Computed values

compound, case, functional, energy relative to the unstrained cell [meV/atom], "uniaxial stress, positive in tension [GPa]"
α-boron suboxide, +1.6% uniaxial strain along [1-100], r²SCAN+rVV10, 3.222, 9.135